Computed values

The reaction [C2H5O]* + HfI4 → I* + [C2H5O]HfI3 at a full inhibitor layer of ethanol (bound by EtOH → C2H5O* + ½ H2; 5.7 per nm²), less one molecule per cell, on clean Ru(0001) (1.57 nm² cell) was studied in optB88-vdW//r2SCAN+rVV10 (remark: not checked against measurements; a lower path may exist; from a constrained structure, not a true saddle; the top may be a constrained point on the way into the layer), where its saddle-point energy relative to the isolated reactants equals -0.26 eV.

Within scalar-relativistic PBE0, an isolated pair of neutral F and Os atoms (lowest electronic state found, relative to the separate atoms) (remark: not checked against measurements) is found to have an interatomic potential at 0.2 Å of 10632.6 eV, an interatomic potential at 0.25 Å of 6544.9 eV, an interatomic potential at 0.3 Å of 4216.9 eV, an interatomic potential at 0.35 Å of 2802.8 eV, an interatomic potential at 0.4 Å of 1935.5 eV and an interatomic potential at 0.45 Å of 1378.6 eV.

Within ωB97M-V/C-PCM//B3LYP-D4, the aqueous cleavage of the Si-N bond of Si(OPO(OH)2)(OH)2-NHSiH3 (a cluster model of nitride in phosphoric acid) by acid hydrolysis with H3O⁺ (3 further explicit waters, etchant at 1 mol/L, associative path) (remark: this method missed its lab check) is found to have a G$_{rel}$ of the reactant complex (RC) at 25 °C, with the infinitely separated reactants set to zero of 11.2 kJ/mol, a Gibbs free energy change at 25 °C from the separated reactants to transition state 1 (Si-O bond-forming step) of 26.3 kJ/mol, a G(first intermediate, adduct) − G(separated reactants) at 25 °C of 4.5 kJ/mol, a G$_{rel}$ of the 2nd TS (H transfer, 25 °C, reference: reactants at infinite separation) of 11.1 kJ/mol, a G$_{rel}$ of intermediate 2 (adduct, 25 °C, reference: reactants at infinite separation) of 6.8 kJ/mol and a G(TS3, Si-N breaking) − ΣG(isolated reactants) at 25 °C of 18.4 kJ/mol.

The reaction HfI4 → HfI3* + I* on amorphous Al$_2$O$_3$ film surface with an areal OH density of 7.2/nm² (1.11 nm² cell, gas at 10 Pa) was studied in transition-state theory on ωB97M-V//r2SCAN+rVV10 (remark: r2SCAN+rVV10 missed its lab check on sticking probabilities; includes a surface proton's move; one patch of a glass that a learned potential made; other bonds change too; the product can fall back, so it assumes a further step that takes 1 s; the slab has a lower form), where its log10(r$_{net}$ / s⁻¹) per site at 150 °C, competing reactions neglected equals -2.1, its log10(r$_{net}$ / s⁻¹) per site at 250 °C, competing reactions neglected equals -1.7, its log10(r$_{net}$ / s⁻¹) per site at 350 °C, competing reactions neglected equals -1.4 and its log10(r$_{net}$ / s⁻¹) per site at 450 °C, competing reactions neglected equals -1.3.